Computed values

With transition-state theory on r²SCAN+rVV10, we obtain for MoCl5 adsorbed on a full inhibitor layer of (dimethylamino)dimethyl(octyl)silane (bound by SiMe2(nOct)(NMe2) + H* → SiC10H23* + C2H7N; 2.8 per nm²) on amorphous SiO2 with 4.1 OH per nm² (1.45 nm² cell, gas at 10 Pa) (remark: not checked against measurements; one patch of a glass that a learned potential made; the slab has a lower form; with estimated vibrations) a log10 of the fractional coverage of physisorbed or chemisorbed intact molecules in equilibrium with the gas at 400 °C, not counting reactions of -7.3.

Calculations on MoF6 adsorbed on aminated (001) facet of monoclinic HfO2 with bridge sites occupied by NH2 at 3.8 groups/nm² and OH at 3.8 groups/nm² (at a gas pressure of 10 Pa, in a 1.06 nm² simulation cell) with transition-state theory on rev-vdW-DF2//r²SCAN+rVV10 (remark: not checked against measurements; includes a surface proton's move; the slab has a lower form) yield a log10 of the fractional coverage of physisorbed or chemisorbed intact molecules in equilibrium with the gas at 250 °C, not counting reactions of -5.6.